C16H21NO2 in P21 by r2SCAN+rVV10 -> mean C Bader volume 9.0 Å3, mean H Bader volume 6.8 Å3, mean O Bader volume 15.9 Å3, mean N Bader volume 10.4 Å3
SrRhZnIn in R3m by r²SCAN -> mean Sr Bader volume 21.6 Å3, mean Rh Bader volume 27.4 Å3, mean Zn Bader volume 18.4 Å3, mean In Bader volume 29.9 Å3
Hf2IrAu3 in P4mm by r²SCAN -> mean Hf Bader volume 12.5 Å3, mean Ir Bader volume 20.8 Å3, mean Au Bader volume 20.5 Å3
Ca5Ga4Al in P4/mmm by r²SCAN -> mean Ca Bader volume 14.8 Å3, mean Ga Bader volume 33.9 Å3, mean Al Bader volume 35.4 Å3
ErCo(CN)6 in P6_3/mmc by r²SCAN -> mean Er Bader volume 14.2 Å3, mean Co Bader volume 7.7 Å3, mean C Bader volume 10.4 Å3, mean N Bader volume 21.4 Å3
Tm2Mo3Si4 in P21/c by r²SCAN -> mean Tm Bader volume 14.2 Å3, mean Mo Bader volume 16.5 Å3, mean Si Bader volume 17.3 Å3
BaSrBiInO6 in F-43m by r²SCAN -> mean Ba Bader volume 22.6 Å3, mean Sr Bader volume 18.1 Å3, mean Bi Bader volume 11.6 Å3, mean In Bader volume 10.7 Å3, mean O Bader volume 14.2 Å3
calcium chloride iodide in Pnma by r2SCAN+rVV10 -> mean Ca Bader volume 13.9 Å3, mean I Bader volume 53.2 Å3, mean Cl Bader volume 34.4 Å3
La3RhAu2 in C2/m by r²SCAN -> mean La Bader volume 23.3 Å3, mean Rh Bader volume 31.1 Å3, mean Au Bader volume 34.8 Å3
Ta2Ni9Sn in P4/mmm by r²SCAN -> mean Ta Bader volume 12.4 Å3, mean Ni Bader volume 11.9 Å3, mean Sn Bader volume 15.5 Å3
Sr2CuHfS5 in Cmc21 by r²SCAN -> mean Sr Bader volume 18.2 Å3, mean Cu Bader volume 12.9 Å3, mean Hf Bader volume 12.4 Å3, mean S Bader volume 27.7 Å3
SrCaZnAsP in Cmc2_1 by r²SCAN -> mean Sr Bader volume 20.6 Å3, mean Ca Bader volume 13.4 Å3, mean Zn Bader volume 16.0 Å3, mean As Bader volume 38.1 Å3, mean P Bader volume 32.3 Å3
Ba4Pd3NbO12 in R-3m by r²SCAN -> mean Ba Bader volume 22.5 Å3, mean Pd Bader volume 11.0 Å3, mean Nb Bader volume 8.8 Å3, mean O Bader volume 12.6 Å3
Y7Mg in Fm-3m by r²SCAN -> mean Y Bader volume 30.1 Å3, mean Mg Bader volume 36.5 Å3
C7H4Cl4FGaO in P2_1/m by r2SCAN+rVV10 -> mean Ga Bader volume 10.5 Å3, mean H Bader volume 6.0 Å3, mean C Bader volume 10.5 Å3, mean O Bader volume 15.2 Å3, mean Cl Bader volume 32.8 Å3, mean F Bader volume 16.4 Å3
Pr8CoGa3 in P6_3mc by r²SCAN -> mean Pr Bader volume 26.0 Å3, mean Co Bader volume 28.2 Å3, mean Ga Bader volume 35.1 Å3
Ir2PdAl8 in Immm by r²SCAN -> mean Ir Bader volume 38.1 Å3, mean Pd Bader volume 26.3 Å3, mean Al Bader volume 7.9 Å3
Tm2CdGe2 in P4/mbm by r²SCAN -> mean Tm Bader volume 16.6 Å3, mean Cd Bader volume 24.5 Å3, mean Ge Bader volume 24.5 Å3
Y2PdGe3 in P6/mmm by r²SCAN -> mean Y Bader volume 16.2 Å3, mean Pd Bader volume 23.6 Å3, mean Ge Bader volume 22.6 Å3
Ag2PTeSe4 in P1 by r2SCAN+rVV10 -> mean Ag Bader volume 21.3 Å3, mean P Bader volume 20.2 Å3, mean Te Bader volume 27.8 Å3, mean Se Bader volume 27.0 Å3
ScZrNiRu in Pmmm by r²SCAN -> mean Sc Bader volume 10.3 Å3, mean Zr Bader volume 13.8 Å3, mean Ni Bader volume 18.6 Å3, mean Ru Bader volume 23.0 Å3
SrLa2Rh2 in C2/m by r²SCAN -> mean Sr Bader volume 26.6 Å3, mean La Bader volume 28.1 Å3, mean Rh Bader volume 36.3 Å3
La2PdAu2 in C2/m by r²SCAN -> mean La Bader volume 22.7 Å3, mean Pd Bader volume 22.7 Å3, mean Au Bader volume 28.9 Å3
Sr3Mg2Sn9 in Immm by r²SCAN -> mean Sr Bader volume 21.5 Å3, mean Mg Bader volume 8.5 Å3, mean Sn Bader volume 36.5 Å3
LaAgGa in C2/m by r²SCAN -> mean La Bader volume 23.7 Å3, mean Ag Bader volume 24.9 Å3, mean Ga Bader volume 23.2 Å3
In2S5 in Cc by r2SCAN+rVV10 -> mean In Bader volume 17.5 Å3, mean S Bader volume 26.0 Å3
C15H14BrN2O3V in Pc by r2SCAN+rVV10 -> mean N Bader volume 11.9 Å3, mean H Bader volume 6.1 Å3, mean V Bader volume 7.7 Å3, mean C Bader volume 10.3 Å3, mean O Bader volume 16.9 Å3, mean Br Bader volume 35.7 Å3
KMgCl2F in P4/mmm by r²SCAN -> mean K Bader volume 19.8 Å3, mean Mg Bader volume 5.2 Å3, mean Cl Bader volume 29.9 Å3, mean F Bader volume 16.4 Å3
HfMn6Co6 in Immm by r²SCAN -> mean Hf Bader volume 15.0 Å3, mean Mn Bader volume 12.9 Å3, mean Co Bader volume 13.2 Å3
Sc2Zn16Al in R3m by r²SCAN -> mean Sc Bader volume 12.9 Å3, mean Zn Bader volume 15.3 Å3, mean Al Bader volume 13.7 Å3
La5IrIn in P4/mmm by r²SCAN -> mean La Bader volume 28.1 Å3, mean Ir Bader volume 35.4 Å3, mean In Bader volume 42.9 Å3
PaHTe2 in R3m by r2SCAN+rVV10 -> mean Pa Bader volume 19.9 Å3, mean H Bader volume 6.5 Å3, mean Te Bader volume 37.6 Å3